DFT (r2SCAN) run on Ag4Au5Pt2 (space group C2/m) finished: mean Bader basin volume (Pt) = 17.4 Å³, mean Bader basin volume (Ag) = 15.4 Å³, mean Bader basin volume (Au) = 17.9 Å³
DFT (r2SCAN) run on Au3Mn (space group Pmmn) finished: mean Bader basin volume (Mn) = 11.1 Å³, mean Bader basin volume (Au) = 18.9 Å³
DFT (r2SCAN) run on CrFe2Rh5 (space group Pbam) finished: mean Bader basin volume (Cr) = 10.0 Å³, mean Bader basin volume (Fe) = 10.3 Å³, mean Bader basin volume (Rh) = 15.4 Å³
DFT (r2SCAN) run on Yb2BeSi2O7 (space group P-421m) finished: mean Bader basin volume (Yb) = 14.7 Å³, mean Bader basin volume (Be) = 1.4 Å³, mean Bader basin volume (Si) = 2.8 Å³, mean Bader basin volume (O) = 14.6 Å³
r2SCAN+rVV10 run on BaSbSe2F (space group P4/nmm) finished: mean Bader basin volume (Ba) = 23.9 Å³, mean Bader basin volume (Sb) = 24.6 Å³, mean Bader basin volume (Se) = 33.2 Å³, mean Bader basin volume (F) = 14.3 Å³
r2SCAN+rVV10 run on P2SeTe3Y6 (space group C2/m) finished: mean Bader basin volume (Y) = 16.2 Å³, mean Bader basin volume (P) = 31.5 Å³, mean Bader basin volume (Te) = 39.5 Å³, mean Bader basin volume (Se) = 32.0 Å³
DFT (r2SCAN) run on LaPd3Zn2 (space group P6/mmm) finished: mean Bader basin volume (La) = 22.2 Å³, mean Bader basin volume (Pd) = 19.7 Å³, mean Bader basin volume (Zn) = 13.3 Å³
r2SCAN+U run on Cu3ZnW4O16 (space group P1) finished: mean Bader basin volume (Cu) = 9.1 Å³, mean Bader basin volume (Zn) = 8.8 Å³, mean Bader basin volume (W) = 8.8 Å³, mean Bader basin volume (O) = 12.2 Å³
r2SCAN+rVV10 run on At8Fe3 (space group C2/m) finished: mean Bader basin volume (Fe) = 14.8 Å³, mean Bader basin volume (At) = 48.5 Å³
r2SCAN+rVV10 run on C8H6CaO5 (space group P21/c) finished: mean Bader basin volume (Ca) = 12.0 Å³, mean Bader basin volume (H) = 5.3 Å³, mean Bader basin volume (C) = 9.6 Å³, mean Bader basin volume (O) = 17.4 Å³
r2SCAN+U run on Ag2MnO6Pu (space group P-1) finished: mean Bader basin volume (Ag) = 16.5 Å³, mean Bader basin volume (Mn) = 7.7 Å³, mean Bader basin volume (Pu) = 13.0 Å³, mean Bader basin volume (O) = 11.6 Å³
DFT (r2SCAN) run on Ba2CuGe4Pd3 (space group P-4m2) finished: mean Bader basin volume (Ba) = 24.4 Å³, mean Bader basin volume (Pd) = 21.5 Å³, mean Bader basin volume (Cu) = 16.1 Å³, mean Bader basin volume (Ge) = 19.8 Å³
r2SCAN+rVV10 run on K6OPo2 (space group P-3m1) finished: mean Bader basin volume (K) = 23.7 Å³, mean Bader basin volume (Po) = 67.4 Å³, mean Bader basin volume (O) = 22.2 Å³
DFT (r2SCAN) run on Ba2MgPd4In3 (space group P-4m2) finished: mean Bader basin volume (Ba) = 27.2 Å³, mean Bader basin volume (Mg) = 8.8 Å³, mean Bader basin volume (Pd) = 28.1 Å³, mean Bader basin volume (In) = 23.3 Å³
DFT (r2SCAN) run on AuLi7N2 (space group Cmmm) finished: mean Bader basin volume (Li) = 3.6 Å³, mean Bader basin volume (Au) = 43.8 Å³, mean Bader basin volume (N) = 29.4 Å³
DFT (r2SCAN) run on Pd4Sn3Sr4 (space group C2/c) finished: mean Bader basin volume (Sr) = 20.2 Å³, mean Bader basin volume (Pd) = 27.8 Å³, mean Bader basin volume (Sn) = 30.6 Å³
DFT (r2SCAN) run on eta-Fe3Mo3N (space group Fd-3m) finished: mean Bader basin volume (Mo) = 14.4 Å³, mean Bader basin volume (Fe) = 11.5 Å³, mean Bader basin volume (N) = 8.7 Å³
DFT (r2SCAN) run on Ca2In6Sn (space group P-3m1) finished: mean Bader basin volume (Ca) = 17.1 Å³, mean Bader basin volume (In) = 30.3 Å³, mean Bader basin volume (Sn) = 30.8 Å³
DFT (r2SCAN) run on Hf2N6TiZr3 (space group C2/m) finished: mean Bader basin volume (Hf) = 10.7 Å³, mean Bader basin volume (Zr) = 11.5 Å³, mean Bader basin volume (Ti) = 8.7 Å³, mean Bader basin volume (N) = 12.3 Å³
r2SCAN+U run on Ni3O14P4 (space group P21/c) finished: mean Bader basin volume (Ni) = 8.3 Å³, mean Bader basin volume (P) = 2.8 Å³, mean Bader basin volume (O) = 14.0 Å³
DFT (r2SCAN) run on B2Co4Ta (space group Cmmm) finished: mean Bader basin volume (Ta) = 12.0 Å³, mean Bader basin volume (Co) = 9.9 Å³, mean Bader basin volume (B) = 8.7 Å³
DFT (r2SCAN) run on Mg3PdRu2Sn3 (space group P-62m) finished: mean Bader basin volume (Mg) = 5.7 Å³, mean Bader basin volume (Ru) = 23.1 Å³, mean Bader basin volume (Pd) = 26.6 Å³, mean Bader basin volume (Sn) = 23.1 Å³
r2SCAN+rVV10 run on Sr2CaTe3 (space group Immm) finished: mean Bader basin volume (Sr) = 20.3 Å³, mean Bader basin volume (Ca) = 15.4 Å³, mean Bader basin volume (Te) = 52.0 Å³
DFT (r2SCAN) run on CuHfPd2 (space group Pmmn) finished: mean Bader basin volume (Hf) = 12.6 Å³, mean Bader basin volume (Pd) = 17.8 Å³, mean Bader basin volume (Cu) = 13.1 Å³
r2SCAN+rVV10 run on AtLuTe (space group Pmmn) finished: mean Bader basin volume (Lu) = 15.8 Å³, mean Bader basin volume (Te) = 44.5 Å³, mean Bader basin volume (At) = 52.2 Å³
DFT (r2SCAN) run on CoGe3Sr (space group Cmmm) finished: mean Bader basin volume (Sr) = 17.7 Å³, mean Bader basin volume (Co) = 15.1 Å³, mean Bader basin volume (Ge) = 22.1 Å³
DFT (r2SCAN) run on La2In3Ge3 (space group Pmmm) finished: mean Bader basin volume (La) = 22.1 Å³, mean Bader basin volume (In) = 25.1 Å³, mean Bader basin volume (Ge) = 25.3 Å³
DFT (r2SCAN) run on MgCo4Ge6 (space group I-42m) finished: mean Bader basin volume (Mg) = 6.1 Å³, mean Bader basin volume (Co) = 12.9 Å³, mean Bader basin volume (Ge) = 17.0 Å³
DFT (r2SCAN) run on Be4Pt5Zn (space group P4/mmm) finished: mean Bader basin volume (Pt) = 20.2 Å³, mean Bader basin volume (Be) = 1.9 Å³, mean Bader basin volume (Zn) = 10.6 Å³
r2SCAN+rVV10 run on Fr3H2I (space group P-3m1) finished: mean Bader basin volume (Fr) = 47.3 Å³, mean Bader basin volume (H) = 21.1 Å³, mean Bader basin volume (I) = 58.7 Å³
r2SCAN+rVV10 run on C8H6Br2O4 (space group P21/c) finished: mean Bader basin volume (C) = 8.3 Å³, mean Bader basin volume (H) = 5.9 Å³, mean Bader basin volume (O) = 15.1 Å³, mean Bader basin volume (Br) = 31.3 Å³
r2SCAN+rVV10 run on CeCl6H2 (space group C2/c) finished: mean Bader basin volume (Ce) = 18.0 Å³, mean Bader basin volume (H) = 4.5 Å³, mean Bader basin volume (Cl) = 31.7 Å³